Simulation summary

r2SCAN+rVV10 run on AlAuTe in C2/m finished: electronic density of states at the Fermi level N(EF) = 0.084 per eV per atom
r2SCAN meta-GGA run on TaVW2 in Fm-3m finished: Fermi-level density of states g(EF) in the presence of SOC = 0.81 per eV per atom, SOC-corrected cohesive energy = 6.87 eV per atom
r2SCAN meta-GGA run on F5Rb4Tl in I4 finished: zz component of the Rb electric-field-gradient tensor in its principal axis system = 1.51 ×10²¹ V/m², (Vxx − Vyy)/Vzz at the Rb site = 0.76, size of the Rb NMR quadrupolar coupling CQ = 4.88 MHz, max. NQR freq. (Rb) = 2.66 MHz, zz component of the Tl electric-field-gradient tensor in its principal axis system = -11.9 ×10²¹ V/m², (Vxx − Vyy)/Vzz at the Tl site = 0.00
r2SCAN+rVV10 run on BaS3Si in C2/c finished: hole mass 8° off the ab-plane normal = 1.0 m_0, b-axis hole effective mass = 2.5 m_0, m* of holes at 8° from the a-axis = 2.9 m_0